Simulation summary

With HSE06 hybrid DFT, we obtain for Cu₂STe (P4̄m2, tetragonal) a volume of 20.9 Å³ per atom.

With r2SCAN meta-GGA, we obtain for Al2Zr2Zn (I4/mmm) a density of states within about 0.2 eV of the Fermi level of 0.757 states/eV per atom, a Drude plasma energy (mean over directions) of 4.591 eV, a Drude plasma energy (in the basal plane) of 4.981 eV, a Drude plasma energy (along c) of 3.690 eV, a resistivity times mean free path, ρλ (mean over directions) of 11.67 10⁻¹⁶ Ω m² and a resistivity times mean free path, ρλ (in the basal plane) of 9.672 10⁻¹⁶ Ω m².

With HSE06 hybrid DFT, we obtain for Zr₂WAu (Fm3̄m, cubic) (remark: without LO-TO splitting) a highest zone-center phonon of 201 cm⁻¹.

With DFT-LDA, we obtain for TiZr₂S₃Se₃ (P3m1, trigonal) a formation energy of -1.44 eV per atom.

Calculations on KCu₄S₃ (P4/mmm, tetragonal) with DFT-LDA yield a density of states within about 0.2 eV of the Fermi level of 0.413 states/eV per atom.

Calculations on Zr3V3Au2 (R32) with HSE06 hybrid DFT yield a density of states within about 0.4 eV of the Fermi level of 0.549 states/eV per atom, a highest zone-centre vibration of the computed cell of 304.3 cm⁻¹ and an energy of mixing from V3Au and Zr3Au in the Pm-3n structure of 56.35 meV/atom.

With DFT (PBEsol), we obtain for Na₂CuTaS₄ (I4̄2m, tetragonal) an electron effective mass of 0.76 electron masses.

With r2SCAN meta-GGA, we obtain for LaNiO₂ (P4/mmm, tetragonal) (under biaxial strain of -2% in the (100) plane) (remark: doubtful) a volume of 12.8 Å³ per atom.